Calculated properties

formula & space group & case & functional & remark & result & lab value \\
\hline
WAl & Fd-3m & (110) surface & DFT (r2SCAN) & - & surface energy 2.3 J/m² & - \\
ilmenite-type ZnTiO3 & R-3 & - & hybrid DFT (HSE06) & - & calculated band gap 4.8 eV & band gap = 3.06 eV \\
AgMg2InTe4 & I-42m & (102) surface & the study of adsorption in HSE06 (starting from r2SCAN+rVV10's structures) & at this coverage & adsorption energy of H by HSE06 1.04 eV & - \\
AlTb$_{3}$ & Pm$\bar{3}$m & - & DFT (r2SCAN) & - & volume 27 Å³ per atom & - \\